DFT results

compound & space group & theory & result \\
\hline
Cs4NaNp3O12 & #139 & r2SCAN+U & cell volume per atom 17 Å³/atom \\
CrB-type ThCo & - & r2SCAN meta-GGA & elastic modulus c11 200 GPa; elastic modulus c12 67.9 GPa; elastic modulus c13 104 GPa; elastic modulus c22 118 GPa; elastic modulus c23 80.2 GPa; elastic modulus c33 150 GPa \\
BaPtZn2P & I4mm & r2SCAN meta-GGA & formation energy -0.7 eV per atom \\
NaScPuBr6 & #163 & r2SCAN+rVV10 & energy above the ground-state hull 24 meV/atom; atomization energy per atom 3.86 eV per atom; ρ 4.70 g/cc; DFT+SOC formation energy -1.834 eV per atom \\